Calculated properties

Compound & Symmetry & Method & Result \\
\hline
rhombohedral antimony tritelluride & - & r2SCAN+D4 & largest principal value of the r2SCAN BTE lattice thermal conductivity tensor at 300 K 1.94 W m⁻¹ K⁻¹ \\
LaTiS3 & Pnma & r2SCAN & crystal density 4.62 g/cc; ΔE vs. competing phases 15 meV per atom; crystal binding energy relative to isolated atoms 5.56 eV/atom \\